First-principles data

## In on Si's site near the interface of pseudomorphic Si0.75Ge0.25 on Si(001), 2.0 Å into the Si from interface 1, at a site bonded to 4 Si
HISS results
remark: one site in one model; shallow levels aren't counted
stable charge across the gap of Si0.75Ge0.25: -1 e

## Si dangling bond (backed by three O) with added O near the interface of SiO2 on Si0.75Ge0.25(001) strained to Si, z = 3.6 Å into amorphous SiO₂, with z = 0 at interface 2
HSE06 results
remark: one site in one model; shallow levels aren't counted; a lower structure may be missing; the passivant also bonds to other atoms
stable charge across the gap of Si0.75Ge0.25: -1 e